Calculated properties

ωB97M-V//r2SCAN+rVV10 predicts that (1,3-cyclohexadiene)(p-cymene)ruthenium adsorbed on a full inhibitor layer of acetic acid (bound by AcOH + OH* → C2H3O2* + H2O; 3.4 per nm²), less one molecule per cell, on amorphous SiO2 with 4.1 OH per nm² (1.45 nm² cell) (remark: not checked against measurements; one patch of a glass that a learned potential made; the slab has a lower form) has a molecular E<sub>ads</sub>, negative for exothermic adsorption of -1.03 eV. LAK ΔSCF on r2SCAN geometries gives an In atom (neighbours O at 2.06, 2.08, 2.17 and 2.25 Å; H at 1.88 Å; nearest metal In at 3.09 Å; 1.88 Å from the defect) at an O vacancy holding one H (charge +1; as H on metal; the missing O was bonded to 2 In and 1 Ga; nearest metals In at 2.0 Å, In at 2.2 Å, Ga at 2.9 Å, Ga at 3.1 Å and Zn at 3.2 Å) in amorphous InGaZnO4 of low density (5.53 g/cm³) (remark: not checked against measurements; a learned potential made the glass; without the cell's charged background, about 0.2 eV higher per unit of positive charge) an In 3d core-level binding energy shift relative to the In average in the defect-free film of 0.12 eV. r2SCAN on r2SCAN+rVV10 geometries predicts that a C atom (in C6H18HfN3; bonded to 3 H and N; C-N 1.45 Å) of the adsorbed product of the step Hf(NMe2)4 → Hf(NMe2)3* + NMe2* on bare Rh(111) surface (areal coverage of 1.01 per square nanometer) (remark: the product may have lower forms; the hole is probably overscreened in this small cell) has a Bader atomic charge q(C) in the core-hole final state, hole charge counted of -0.75 e and a Bader electron gain ΔN of the adsorbate in response to core ionization (overestimates the transferred charge) of 0.64. LAK on r2SCAN geometries gives a Ga atom (neighbours O at 1.81, 1.84 and 1.95 Å; nearest metal Zn at 2.95 Å; 1.67 Å from the defect) with the most spin in its sphere at an O vacancy (charge +1; the missing O was bonded to 1 In, 2 Ga and 1 Zn; nearest metals Ga at 1.7 Å, Zn at 2.0 Å, Ga at 2.3 Å, In at 2.4 Å and Ga at 3.5 Å) in amorphous In-Ga-Zn oxide (In:Ga:Zn = 1:4:1) (remark: not checked against measurements; a learned potential made the glass; the isotropic part lacks core polarization; this form is never the stable one in HSE06) a ⁶⁹Ga Fermi-contact hyperfine constant of 1772 MHz, a smallest-magnitude principal component of the ⁶⁹Ga HFC tensor of 1696 MHz, a gallium-69 principal hyperfine parameter A of intermediate magnitude of 1697 MHz and a ⁶⁹Ga hyperfine principal value (largest in magnitude) of 1923 MHz. r2SCAN ΔSCF gives the nearest metal to an H on metal at an O vacancy holding one H (charge -1; with two electrons trapped on metals) in a-InGaZnO (In:Ga:Zn = 4:2:3) (remark: not checked against measurements; a learned potential made the glass; most sites may ionize in a larger cell; some sites include a lasting rearrangement of the glass; most sites are probably less stable than at charge +1) a site-to-site variation (1σ) in the In 3d core-level shift across the 5 sites where the atom in question is In of 0.31 eV. RPBE on r2SCAN geometries gives slip by 1/2[1-10] on (111) in tetragonal titanium aluminide (P4/mmm) (ε<sub>⊥</sub> = −3% (tension positive), energies as enthalpies at the resulting constant normal stress) (remark: not checked against measurements) an unstable stacking-fault energy, also relaxed sideways of 523 mJ/m². optB88-vdW//PBE0-D3(BJ) predicts that the gas-phase reaction H2 → 2 H (remark: not checked against measurements) has a Δ<sub>r</sub>H(298 K) of 445.0 kJ mol⁻¹. r2SCAN with spin–orbit coupling predicts that TiNiSi-type LaPdSn (r2SCAN-optimized geometry with lattice parameters b < a < c) has a ⟨v<sub>F</sub>⟩ of 3.19 ×10⁵ m/s. harmonic transition-state theory on rev-vdW-DF2 predicts that Cl loss from SiCl<sub>3</sub>OC(CH<sub>3</sub>)(CHC(CH<sub>3</sub>)(O))* to form SiCl<sub>2</sub>OC(CH<sub>3</sub>)(CHC(CH<sub>3</sub>)(O))* + Cl* on IrSi(011) (Si-terminated, axis convention b < a < c) (remark: this method missed its lab check on barriers) has a log10 of the backward rate constant in site⁻¹ s⁻¹ at 300 °C and unit coverages of -5.2 and a log10 γ at 300 °C, γ = reaction probability per gas-surface collision of 0.0. r2SCAN+rVV10 gives an unsupported (110) nanosheet comprising 8 cationic layers of orthorhombic Pca21-ZrO<sub>2</sub> (polar direction c, strained -3% along both in-plane directions, no surface passivation) (remark: not checked against measurements; it may have no barrier to the lower form; only metastable) an average M–O_2c bond length at the lower-vacuum-level surface of 2.03 Å, a ⟨q<sub>Bader</sub>⟩ of O bound to 2 cations at the lower-E<sub>vac</sub> surface of -1.27 e, an average M–O_3c bond length at the lower-vacuum-level surface of 2.09 Å and a ⟨q<sub>Bader</sub>⟩ of O bound to 3 cations at the lower-E<sub>vac</sub> surface of -1.31 e. HSE06 predicts that a-In-Ga-Zn-O (In:Ga:Zn = 4:1:1) containing an F_i defect (site of a threefold-coordinated fluoride anion at charge -1, F–In distances of 2.08, 2.15 and 2.26 Å, Fermi energy at the conduction band edge, with respect to ½F<sub>2</sub>) (remark: a learned potential made the glass; not checked against measurements; one site in one model) has a defect formation energy E^f[X^q] for q = -1 of -2.70 eV. GGA-PBEsol predicts that Ga-doped antipolar orthorhombic Pbca Hf<sub>0.5</sub>Zr<sub>0.5</sub>O<sub>2</sub> with 6.25% Ga on the cation sites and 1.56% charge-compensating O vacancies on the O sites (lattice-matched to the polar phase's (111) plane under -1% biaxial strain, own minimum-energy orientation, cation disorder from a single Hf<sub>15</sub>Zr<sub>15</sub>Ga<sub>2</sub>O<sub>63</sub> SQS) (remark: not checked against measurements) has an energy relative to the polar o-phase (Pca2_1) film of -4.6 meV per formula unit.